Simulation summary

formula, system, theory, remark, energy barrier for the surface reaction from the adsorbed initial state [eV], transition-state energy relative to the gas-phase reactant [eV]
reaction MoH2Cp2* → MoH2(Cp)* + (Cp)* on Mo(110) precovered with 4.6 H per nm², lateral cell area: 1.75 nm², r2SCAN+rVV10//rev-vdW-DF2, the same calculation in rev-vdW-DF2 missed its lab check on clean surfaces' barriers, 0.32, -4.60